DFT results

dissociation of adsorbed BCl into adsorbed B and Cl on Mo(111); r2SCAN+rVV10//rev-vdW-DF2 (remark: the same calculation in rev-vdW-DF2 missed its lab check; the saddle has no imaginary mode on a rigid slab; the saddle is mainly another motion than the bond's breaking; the top lies below the separated reactants or products); E_a from the adsorbed reactant -0.01 eV
elementary step Mo(NH₃)(CO)₃* → Mo(NH₃)(CO)₂* + CO* on the Mo/N termination of β-Mo₂N(001); RPBE//rev-vdW-DF2 (remark: only an estimate, as no saddle converged); E_a from the adsorbed reactant 0.28 eV
CH₃NC(CH₂)O* dissociation to CH₃NC(CH)O* + H* at the (101̄1) surface of ruthenium; r2SCAN+rVV10//rev-vdW-DF2 (remark: the same calculation in rev-vdW-DF2 missed its lab check); E_a from the adsorbed reactant 0.54 eV
surface reaction cyclo[CH(SiI)CHCHCHCH](ads) → Cp(ads) + SiI(ads) on tetragonal MoSi₂(112) with Si termination; RPBE//rev-vdW-DF2; E_a from the adsorbed reactant 0.93 eV
BH₃* dissociation to BH₂* + H* at the (0001) surface of cobalt; optB88-vdW//rev-vdW-DF2 (remark: the same calculation in rev-vdW-DF2 missed its lab check); E_a from the adsorbed reactant 0.34 eV; TS energy vs. gas-phase reactant -1.80 eV
fragmentation of adsorbed Ta(C₂H₄)Br₄ into TaBr₄ and C₂H₄ adspecies on Al-terminated Al₃Ta(110); optB88-vdW//rev-vdW-DF2 (remark: the same calculation in rev-vdW-DF2 missed its lab check); E_a from the adsorbed reactant 0.62 eV
SiH₂(a) → SiH(a) + H(a) on the Si-terminated (111) face of CoSi₂; RPBE//rev-vdW-DF2; E_a from the adsorbed reactant 0.91 eV
the reaction Al(iPr-amd)(C2H5)2* → Al(C2H5)2* + iPr-amd* on Al/Ni-terminated NiAl(110), iPr-amd: N,N'-diisopropylacetamidinate; rev-vdW-DF2 (remark: this method missed its lab check; a much lower path may exist; DFT didn't follow the whole path); E_a from the adsorbed reactant 1.11 eV; TS energy vs. gas-phase reactant 0.17 eV
the reaction SiH2I2* → SiHI2* + H* on Si-terminated Mo3Si(110); r2SCAN+rVV10//rev-vdW-DF2 (remark: the same calculation in rev-vdW-DF2 missed its lab check; it probably has a faster way to split); E_a from the adsorbed reactant 0.14 eV; TS energy vs. gas-phase reactant -1.82 eV
the reaction CCN* → C2* + N* on Ni-terminated δ-Ni2Si(100) (axes b < a < c); RPBE//rev-vdW-DF2; E_a from the adsorbed reactant 2.12 eV
the reaction TiHBr3* → TiBr3* + H* on Al-terminated γ-TiAl(110); rev-vdW-DF2 (remark: this method missed its lab check); E_a from the adsorbed reactant 0.45 eV
the reaction CH3C(CH)OH* → CH3C(C)OH* + H* on Rh(111); rev-vdW-DF2 (remark: this method missed its lab check); E_a from the adsorbed reactant 0.14 eV
reaction AlH(Cp)* → AlH* + (Cp)* on Al/Co-terminated CoAl(110); rev-vdW-DF2 (remark: this method missed its lab check); E_a from the adsorbed reactant 0.72 eV
CHCHCHCHCHO* dissociation to CHCHCHCCHO* + H* at the (111) surface of iridium; optB88-vdW//rev-vdW-DF2 (remark: the same calculation in rev-vdW-DF2 missed its lab check); E_a from the adsorbed reactant 0.63 eV
HCO* → CO* + H* on the N-terminated ε-TaN(101̄1) surface; rev-vdW-DF2 (remark: this method missed its lab check; the saddle has no imaginary mode on a rigid slab; the barrier may be too low, as DFT didn't follow the whole path); E_a from the adsorbed reactant 1.45 eV
reaction Ti(N(CH3)2)3(Cp)* → Ti(N(CH3)2)2(Cp)* + N(CH3)2* on Al-terminated Al3Ti(110); r2SCAN+rVV10//rev-vdW-DF2 (remark: the same calculation in rev-vdW-DF2 missed its lab check; may include the slab's own magnetism); E_a from the adsorbed reactant 0.39 eV; TS energy vs. gas-phase reactant -0.80 eV